| crystal | symmetry | functional | incompressibility [GPa] |
|---|---|---|---|
| MgAgPO4 | Cmcm | DFT-r2SCAN | 114 |